DFT results

1. one F atom replacing one O atom in a-InGaZnO4, at an O site originally bonded to Ga at 1.82 Å, In at 2.10 Å, In at 2.11 Å: HISS (remark: a learned potential made the glass; not checked against measurements; one site in one model) Fermi level, counted upwards from the conduction band minimum, at which the ion takes two electrons and parts into a neutral O vacancy and a distant ion (charge +1) 0.22 eV